| crystal | case | method | remark | rate coefficient for ionization by electron impact (Maxwell–Boltzmann distribution, k_BT_e = 2 eV) [m³/s] | rate coefficient for ionization by electron impact (Maxwell–Boltzmann distribution, k_BT_e = 3 eV) [m³/s] | rate coefficient for ionization by electron impact (Maxwell–Boltzmann distribution, k_BT_e = 5 eV) [m³/s] | rate coefficient for ionization by electron impact (Maxwell–Boltzmann distribution, k_BT_e = 10 eV) [m³/s] |
|---|---|---|---|---|---|---|---|
| gaseous SiMe(OEt)3 | name: triethoxy(methyl)silane | binary-encounter-Bethe (BEB) theory on Hartree-Fock orbitals with an ωB97M-V threshold | not checked against measurements | 2.7e-16 | 2.9e-15 | 2.4e-14 | 1.5e-13 |
| gaseous Ru(CO)3(NCMe) | name: (acetonitrile)tricarbonylruthenium | binary-encounter-Bethe (BEB) theory on Hartree-Fock orbitals with an ωB97M-V threshold | not checked against measurements; Hartree-Fock's electronic state may differ from DFT's | 1e-15 | 5.6e-15 | 2.8e-14 | 1.3e-13 |
| gaseous OsF5 | name: osmium pentafluoride | binary-encounter-Bethe (BEB) theory on Hartree-Fock orbitals with an ωB97M-V threshold | not checked against measurements; Hartree-Fock's electronic state may differ from DFT's | 1.3e-17 | 2.2e-16 | 2.9e-15 | 2.7e-14 |
| gaseous nPrCHO | name: butanal | binary-encounter-Bethe (BEB) theory on Hartree-Fock orbitals with an ωB97M-V threshold | not checked against measurements | 1.5e-16 | 1.4e-15 | 1.1e-14 | 6.5e-14 |
| gaseous Zr(iPr)Cl3 | name: trichloro(isopropyl)zirconium | binary-encounter-Bethe (BEB) theory on Hartree-Fock orbitals with an ωB97M-V threshold | not checked against measurements; Hartree-Fock's electronic state may differ from DFT's | 3.5e-16 | 3.3e-15 | 2.4e-14 | 1.4e-13 |
| gaseous 2-C4F8 | name: (E)-octafluoro-2-butene | binary-encounter-Bethe (BEB) theory on Hartree-Fock orbitals with an ωB97M-V threshold | not checked against measurements | 4.1e-17 | 4.7e-16 | 4.8e-15 | 4.1e-14 |
| gaseous GaCp | name: (cyclopentadienyl)gallium | binary-encounter-Bethe (BEB) theory on Hartree-Fock orbitals with an ωB97M-V threshold | not checked against measurements | 8.5e-16 | 5.2e-15 | 2.6e-14 | 1.1e-13 |
| gaseous C2F2 | name: difluoroacetylene | binary-encounter-Bethe (BEB) theory on Hartree-Fock orbitals with an ωB97M-V threshold | not checked against measurements | 8.6e-17 | 7.5e-16 | 5.1e-15 | 2.8e-14 |
| gaseous C2H3Cl | name: chloroethylene | binary-encounter-Bethe (BEB) theory on Hartree-Fock orbitals with an ωB97M-V threshold | not checked against measurements | 1.7e-16 | 1.5e-15 | 9.8e-15 | 5.3e-14 |
| gaseous FeH2(CO) | name: carbonyldihydridoiron | binary-encounter-Bethe (BEB) theory on Hartree-Fock orbitals with an ωB97M-V threshold | not checked against measurements; Hartree-Fock's electronic state may differ from DFT's; a ground state's spin is unsure | 2.7e-16 | 1.9e-15 | 1e-14 | 4.9e-14 |
| gaseous CFBrI | name: bromofluoroiodomethyl radical | binary-encounter-Bethe (BEB) theory on Hartree-Fock orbitals with an ωB97M-V threshold | not checked against measurements | 4.2e-16 | 3.1e-15 | 1.8e-14 | 8.5e-14 |
| gaseous MoCl2Br | name: bromodichloromolybdenum | binary-encounter-Bethe (BEB) theory on Hartree-Fock orbitals with an ωB97M-V threshold | not checked against measurements; Hartree-Fock's electronic state may differ from DFT's | 2.7e-16 | 2.5e-15 | 1.8e-14 | 9.8e-14 |
| gaseous InF3(thf) | name: trifluoro(tetrahydrofuran)indium | binary-encounter-Bethe (BEB) theory on Hartree-Fock orbitals with an ωB97M-V threshold | not checked against measurements | 7.8e-17 | 1e-15 | 1e-14 | 7.6e-14 |
| gaseous MoCl3(OtBu) | name: (tert-butoxo)trichloromolybdenum | binary-encounter-Bethe (BEB) theory on Hartree-Fock orbitals with an ωB97M-V threshold | not checked against measurements; Hartree-Fock's electronic state may differ from DFT's | 3.5e-16 | 3.2e-15 | 2.5e-14 | 1.5e-13 |
| gaseous imidazole | - | binary-encounter-Bethe (BEB) theory on Hartree-Fock orbitals with an ωB97M-V threshold | not checked against measurements | 3.2e-16 | 2.2e-15 | 1.3e-14 | 6.5e-14 |
| gaseous BMe(OMe) | name: methoxo(methyl)boron | binary-encounter-Bethe (BEB) theory on Hartree-Fock orbitals with an ωB97M-V threshold | not checked against measurements | 4.4e-16 | 2.4e-15 | 1.2e-14 | 6.1e-14 |
| gaseous VO2Br | name: bromodioxovanadium | binary-encounter-Bethe (BEB) theory on Hartree-Fock orbitals with an ωB97M-V threshold | not checked against measurements; Hartree-Fock's electronic state may differ from DFT's | 1.3e-16 | 1.3e-15 | 1e-14 | 5.8e-14 |
| gaseous Bi(NMe2)3 | name: tris(dimethylamido)bismuth | binary-encounter-Bethe (BEB) theory on Hartree-Fock orbitals with an ωB97M-V threshold | not checked against measurements | 1.5e-15 | 8.6e-15 | 4.5e-14 | 2.1e-13 |
| gaseous InH2(PH3) | name: dihydrido(phosphine)indium | binary-encounter-Bethe (BEB) theory on Hartree-Fock orbitals with an ωB97M-V threshold | not checked against measurements | 1.1e-15 | 5.3e-15 | 2.3e-14 | 8.9e-14 |
| gaseous Ir(OAc)3 | name: tris(acetato)iridium | binary-encounter-Bethe (BEB) theory on Hartree-Fock orbitals with an ωB97M-V threshold | not checked against measurements; Hartree-Fock's electronic state may differ from DFT's | 3.9e-16 | 3.2e-15 | 2.3e-14 | 1.4e-13 |
| gaseous AlBr3(OMe2) | name: tribromo(dimethyl ether)aluminium | binary-encounter-Bethe (BEB) theory on Hartree-Fock orbitals with an ωB97M-V threshold | not checked against measurements | 5.6e-16 | 4.8e-15 | 3.1e-14 | 1.6e-13 |
| gaseous Ge(OH)(dmap) | name: (1-dimethylamino-2-propoxo)(hydroxo)germanium | binary-encounter-Bethe (BEB) theory on Hartree-Fock orbitals with an ωB97M-V threshold | not checked against measurements | 5.6e-16 | 4e-15 | 2.5e-14 | 1.3e-13 |
| gaseous MoMeCl3 | name: trichloro(methyl)molybdenum | binary-encounter-Bethe (BEB) theory on Hartree-Fock orbitals with an ωB97M-V threshold | not checked against measurements; Hartree-Fock's electronic state may differ from DFT's | 3.5e-16 | 2.9e-15 | 2e-14 | 1.1e-13 |
| gaseous ZnMeF | name: fluoro(methyl)zinc | binary-encounter-Bethe (BEB) theory on Hartree-Fock orbitals with an ωB97M-V threshold | not checked against measurements | 6.2e-17 | 6.6e-16 | 5.4e-15 | 3.4e-14 |